{"formula": "Ru(0001) (clean surface)", "case": "reaction Ru(EtCp)2 → C14H17Ru* + H* (by C-H scission; Ru(EtCp)2 = bis(ethylcyclopentadienyl)ruthenium) at a full inhibitor layer of CF3COOH (bound by CF3COOH → C2O2F3* + ½ H2; 6.3 per nm²), less one molecule per cell,, 1.57 nm² surface unit cell", "xc": "r2SCAN+rVV10", "remark": "the inhibitors move aside, over an unknown barrier", "q_Bader of the reacting C atom at the transition state [e]": -0.17, "q_Bader of the reacting H atom at the transition state [e]": -0.10}
{"formula": "Mo(110) (clean surface)", "case": "reaction Si(nPr)(OMe)3 → SiC5H13O2* + CH2O* + H* (in which further bonds part too; Si(nPr)(OMe)3 = trimethoxy(propyl)silane), 1.12 nm² surface unit cell", "xc": "r2SCAN+rVV10", "q_Bader of the reacting C atom at the transition state [e]": 0.30, "q_Bader of the reacting H atom at the transition state [e]": -0.15}